DFT results

Pd5NiGe3 (Amm2) (+3.6% uniaxial strain along [010], other dimensions held) was studied in PBEsol, where its mean density of states in a window of roughly ±0.2 eV centred on E_F equals 0.245 states/eV per atom, its strain energy per atom equals 13.72 meV atom⁻¹ and its stress along the uniaxial loading direction (positive for tension) equals 8.215 GPa.

Within PBEsol, tetragonal Cu₂NF (No. 115) is found to have a V/N of 11.5 Å^3/atom.